Simulation summary

| Crystal | Symmetry | System | Method | Maximum long-time d-shell magnetic moment in the paramagnetic phase [μ_B] | Highest instantaneous on-site magnetic moment of the d electrons [μ_B] |
|---|---|---|---|---|---|
| RuNb2Cr2N5 | Imm2 | - | PBEsol+DMFT | 2.204 | 2.644 |
| MgCdMn4S2Se4 | P1 | constrained to the MgCdZn4S2Se4 lattice | PBEsol+DMFT | 4.752 | 4.778 |